Computed values

Task: estimate the r2SCAN+rVV10 result for a freestanding (001)-oriented HfO2 thin film 6 cation layers thick, cut from the ferroelectric orthorhombic Pca2_1 phase (polar axis c, 1×2 cell, with 2 × (OH⁻ added on the positive face and H⁺ added on the negative face), doped with 1 Mg for Hf and 1 O vacancy per 52 Å² cell, dopants in the outermost cation layer at the polarization's negative face) (remark: this method missed its lab check; the doped film is only metastable with the dopants in the middle).
Answer: segregation energy from the film's middle (negative if favorable) -1.120 eV per Mg